DFT results

optB86b-vdW on r²SCAN geometries predicts that vanadium impurity atoms dissolved in orthorhombic zirconium disilicide (Cmcm, #63) (element-rich limits at μi = μi(pure element) or where a vacancy formation energy reaches zero, other compounds neglected) (remark: the same calculation in r2SCAN missed its lab check; this route is in doubt) has an equilibrium activation energy of diffusion by Zr vacancies, from its most stable site (Zr-rich) of 9.34 eV and an equilibrium activation energy of diffusion by Zr vacancies, from its most stable site (Si-rich) of 5.65 eV.